{"formula": "BAl3N2As2", "sg": "Cm", "xc": "GGA-PBEsol", "theoretical band gap [eV]": 0.00}